Calculated properties

Calculations on the (11-20) surface of La2Pt2SbP [P3m1] (6.6 Å film) with SOGGA yield an electron affinity χ of 3.64 eV.